formula & symmetry & system & theory & remark & result \\
\hline
CrAsSe & Pca2$_{1}$, No. 29 & point defect As$_{i}^{0}$, 24-atom cell, from the pure elements & r2SCAN meta-GGA & - & formation enthalpy 3.87 eV \\
AgCuAl$_{2}$Te$_{4}$ & I-4, No. 82 & point defect Bi$_{Te}$, 1 in 16 & HSE06 hybrid DFT & - & calculated largest eigenvalue gap in the neighborhood of the Fermi level 1.454 eV; calculated electronic gap between occupied and empty levels 0.000 eV \\
Ba$_{2}$SeS$_{3}$ & P1, No. 1 & - & DFT (PBEsol) & - & mean nearest-neighbor distance d$_{NN}$(Se) 2.287 Å \\
Ca$_{4}$N$_{2}$ClI & R-3m, No. 166 & - & DFT-LDA & doubtful: it includes the strain energy of another functional's geometry & E$_{f}$ -1.92 eV atom⁻¹ \\
RuRh2Pt & I-4m2 & - & PET-OMAD-S (machine-learned potential) & - & B$_{0}$ 300 GPa \\
orthorhombic perovskite lanthanum yttrium oxide & - & point defect Ba$_{Y}$, 12.5% Ba & r2SCAN+D3(BJ)-ATM & - & total spin magnetic moment of the cell 1 Bohr magnetons; largest on-site spin moment 0.587 Bohr magnetons \\
Fe5Pt3PdNi & P4mm & (110) surface, 3.8 Å film & DFT (PBEsol) & - & total magnetic moment per atom 1.79 μB per atom \\
Mg$_{2}$GeO$_{4}$ (magnesium orthogermanate) & Fddd, No. 70 & (001) face, 8.1 Å film & vdW-DF2 & - & electron affinity 4.31 eV \\
β2-F6Na2Th & - & neutral vacancy on the sodium sublattice, supercell size: 27 atoms, reference: pure elements & SevenNet-0 (machine-learned potential) & - & formation enthalpy 5.23 eV \\
Ta$_{2}$NbO$_{6}$ & P4$_{2}$/mnm, No. 136 & point defect Fe$_{Nb}$, 1 in 4 & PBEsol+DMFT & - & largest long-lived d-shell local moment in the paramagnetic state 3.904 Bohr magnetons; largest instantaneous d-electron local moment 3.943 Bohr magnetons \\
Sr$_{2}$MgAg$_{3}$Bi$_{4}$ & C222, No. 21 & point defect Ca$_{Sr}$, 1 in 6 & HSE06 hybrid DFT & - & density of states within about 0.4 eV of the Fermi energy 0.123 states/eV per atom \\
K$_{2}$TiBr$_{4}$I$_{2}$(001) surface & C2/m, No. 12 & 12.5 Å film & TPSS & doubtful: it includes the strain energy of another functional's geometry & E$_{surf}$ 0.03 J/m2 \\
tetragonal TaNi$_{3}$ & - & - & r2SCAN+rVV10 & - & E$_{f}$ -0.34 eV atom⁻¹ \\
Mn4CuAl5 & P4/mmm & (110) surface, 5.8 Å film & DFT (PBEsol) & - & total magnetic moment per atom 1.08 μB per atom \\
SrMgCu$_{2}$Ga$_{2}$(11-20) surface & P-3m1, No. 164 & 8.5 Å film & r2SCAN meta-GGA & - & electron work function 3.66 eV \\
Sr$_{3}$SiO$_{5}$ (tristrontium silicate) & P4/ncc, No. 130 & - & r2SCAN+D3(BJ) & - & calculated largest eigenvalue gap in the neighborhood of the Fermi level 4.745 eV; calculated electronic gap between occupied and empty levels 4.745 eV \\
ZrW$_{2}$O$_{8}$ (zirconium tungstate) & - & 2D sheet & optPBE-vdW & - & electron affinity 5.41 eV \\
Rb$_{2}$AgBr$_{3}$Cl & Amm2, No. 38 & point defect Se$_{Cl}$, 12.5% Se & r2SCAN meta-GGA & - & volume change per atom 1.382 % \\
IrRh$_{2}$In$_{4}$(10-11) surface & R-3m, No. 166 & 7.7 Å film & HSE06 hybrid DFT & - & electron work function 3.99 eV \\
SrAgIn(10-10) surface & P-62m, No. 189 & 20.2 Å film & r2SCAN meta-GGA & - & E$_{surf}$ 0.72 J/m2 \\
Sr$_{3}$CaCd$_{4}$P$_{6}$ & Cm, No. 8 & - & DFT (PBEsol) & - & directionally averaged hole effective mass (harmonic mean) 0.302 mₑ; ΔE$_{mix}$ vs. C2/m Sr$_{2}$Cd$_{2}$P$_{3}$ and C2/m Ca$_{2}$Cd$_{2}$P$_{3}$ 8.446 meV atom⁻¹ \\
TaNbMoMn & P4mm, No. 99 & - & HSE06 hybrid DFT & doubtful: it includes the strain energy of another functional's geometry & E$_{f}$ 0.21 eV atom⁻¹ \\
V3B2 & P4/mbm & As substituting for V (12-fold site), 1 in 18 & r2SCAN meta-GGA & - & substitution energy E$_{sub}$ 1.85 eV \\
SrCaAs2P4 & P1 & - & PET-OMAD-S (machine-learned potential) & - & Hill shear modulus 27.40 GPa; Young's modulus (Voigt–Reuss–Hill average) 69.07 GPa; max. Γ phonon freq. (computed cell) 444.9 1/cm; ΔE$_{mix}$ vs. P-1 CaAsP$_{2}$ and P-1 SrAsP$_{2}$ 5.795 meV atom⁻¹; ν$_{VRH}$ 0.261; polycrystalline P-wave velocity 4.706 km/s \\
Ta$_{3}$NbW$_{2}$Ru$_{2}$ & Pmm2, No. 25 & point defect V$_{Ta}^{0}$ (site 2 of 3), 32-atom cell, from the pure elements & r2SCAN+SOC & doubtful: it includes the strain energy of another functional's geometry & formation enthalpy 4.29 eV \\
CaMg$_{2}$MnSe$_{4}$ & Fmmm, No. 69 & - & DFT (PBEsol) & - & largest on-site spin moment 4.252 Bohr magnetons \\
Ti$_{3}$Nb$_{3}$GeSi$_{2}$(10-10) surface & P-62m, No. 189 & 11.8 Å film & MACE-MPA-0 (machine-learned potential) & - & E$_{surf}$ 2.39 J/m2 \\
ZrTiSi & - & slab cut parallel to the (001) plane, about 7 Å thick (on the ordered crystal's own axes), with V for the outermost Zr & MS-PBEl & doubtful & calculated band gap 0.00 eV \\
Cs$_{2}$CuMnI$_{3}$Cl$_{3}$ & Fmm2, No. 42 & - & LDA+U & doubtful: it includes the strain energy of another functional's geometry & ΔE$_{mix}$ vs. I4/mmm Cs$_{2}$CuMnCl$_{6}$ and I4/mmm Cs$_{2}$CuMnI$_{6}$ 18.40 meV atom⁻¹ \\
VMo$_{2}$CrN$_{4}$ & P-6m2, No. 187 & point defect Ti$_{Mo}$, 1 in 8 & DFT (PBEsol) & - & density of states within about 0.4 eV of the Fermi energy 0.449 states/eV per atom \\
USbTe & P4/nmm & (100) surface, 10.6 Å film & DFT (PBEsol) & - & density of states within about 0.2 eV of the Fermi energy 2.466 states/eV per atom; degree of spin polarisation around E$_{F}$ 94.24 %; largest on-site spin moment 2.417 Bohr magnetons \\
CsRbO(11-20) surface & R3m, No. 160 & 8.2 Å film & MGGAC & - & calculated band gap 1.06 eV \\